DFT results

KTbTe4 [P4/nbm] was studied in HSE06 (remark: 4f levels left out), where its theoretical smallest valence-to-conduction band separation at the same k-point equals 1.60 eV, its theoretical SOC-corrected band gap equals 0.61 eV and its theoretical smallest direct gap including spin–orbit coupling (SOC) equals 1.53 eV.
Within HSE06, KCeGeSe4 [P21] is found to have a theoretical smallest valence-to-conduction band separation at the same k-point of 2.55 eV.
LiPuBr5 [C2/c] was studied in r²SCAN+rVV10, where its theoretical smallest valence-to-conduction band separation at the same k-point equals 0.92 eV and its theoretical SOC-corrected band gap equals 0.69 eV.
Within GW (G0W0 from r²SCAN), GaGeSe [R-3m] is found to have a theoretical smallest valence-to-conduction band separation at the same k-point of 1.16 eV, a Z factor at the valence band edge of 0.77, a QP renormalization factor Z_CBM of 0.79, a theoretical SOC-corrected band gap of 1.13 eV and a theoretical smallest direct gap including spin–orbit coupling (SOC) of 1.13 eV.
BaMnSn2Se4 [Cmcm] was studied in HSE06, where its theoretical smallest valence-to-conduction band separation at the same k-point equals 0.93 eV and its theoretical SOC-corrected band gap equals 0.85 eV.
Within r²SCAN+rVV10, K3GaTe3 [P21/c] is found to have a theoretical smallest valence-to-conduction band separation at the same k-point of 1.88 eV and a theoretical SOC-corrected band gap of 1.71 eV.
MnV2O5 [Cmcm] was studied in HSE06, where its theoretical smallest valence-to-conduction band separation at the same k-point equals 2.12 eV.
Within HSE06, BiCdS2Cl [Pnma] is found to have a theoretical smallest valence-to-conduction band separation at the same k-point of 2.78 eV, a theoretical SOC-corrected band gap of 2.25 eV and a theoretical smallest direct gap including spin–orbit coupling (SOC) of 2.25 eV.